First-principles data

Compound & Symmetry & Method & Result \\
\hline
BaSrAuAs & F-43m & PET-MAD-S 1.6 (machine-learned potential) & incompressibility 42 GPa \\
As1 Pt1 Sr1 & I4_1md, #109 & r²SCAN & c-axis resistivity–mean free path product 29.34 10⁻¹⁶ Ω m²; structural energy difference relative to the P63/mmc form -9.40 meV atom⁻¹ \\